Computed values

DFT (r2SCAN) run on InNaO (space group Cmcm) finished: density = 4.99 g/cm3, ΔE vs. competing phases = 59 meV per atom, cohesive energy per atom = 3.39 eV/atom, density of states at the Fermi energy = 0.10 per eV per atom
r²SCAN+U run on V₄Ni₂O₉ (space group Cc) finished: calculated band gap = 0.61 eV
DFT (r2SCAN) run on SnZnNd (space group P6₃/mmc) (remark: 4f levels left out) finished: calculated band gap = 0.00 eV
DFT (r2SCAN) run on AlFe₂Y (space group R-3m), (0001)-oriented surface finished: work function Φ = 3.10 eV
DFT (PBEsol) run on Ni₂ScSi₃ (space group I4/mmm) finished: volume per atom = 13.9 Å³/atom
AFQMC on cohesion (with the RPA's size correction) run on ordered BeGeAs₁.₅P₀.₅ (space group C2) finished: AFQMC atomization energy per atom = 3.702 eV/atom, correlation share of E_coh = 45 %
DFT (PBEsol) run on YCr2B6 (space group Immm) finished: shear modulus μ = 184.6 GPa, E = 443 GPa
PBEsol+DMFT at 600 K with a fixed double counting run on Mo2FeB2 (space group P4/mbm) finished: magnetic-ion share of the DMFT DOS at the gap edge where that share is smaller (0 if gapless or if a wide band sets the gap) = 0.00 %
DFT (r2SCAN) run on Ti5Si2C3 (space group R-3m) finished: shear modulus μ = 142 GPa, E = 340 GPa
r²SCAN+rVV10 run on Cu6I5Br (space group P3m1), (10-12) surface finished: E_surf = 0.21 J m-2
diffusion Monte Carlo on cohesion (with LDA's fixed nodes) run on K₈Sb₂Se (space group Immm) finished: cohesive energy E_coh from diffusion quantum Monte Carlo = 2.08 eV/atom
DFT (r2SCAN) run on Sc₂AsO₂ (space group I4/mmm) finished: density = 4.31 g/cm3, ΔE vs. competing phases = 193 meV per atom, cohesive energy per atom = 6.12 eV/atom, density of states at the Fermi energy = 0.13 per eV per atom